Computed values

Calculations on Mo at the Cu(111)/Ru(0001) coincidence interface (lowest-energy site, 1 solute per 0.72 nm², 13:12 coincidence of surface cells, 16.1° rotation, Ru strained -2.7% and -2.7%) with r2SCAN (remark: an idealized interface, with no sites tried inside the Ru) yield a shortest Mo–Ru interatomic distance involving the solute of 2.43 Å, a shortest Mo–Cu interatomic distance involving the solute of 2.51 Å, a QTAIM charge of the Mo solute of 0.67 e, a Hirshfeld spin moment of the Mo solute of 0.00 μB and a volume of the Voronoi polyhedron around the Mo solute of 12.7 Å3.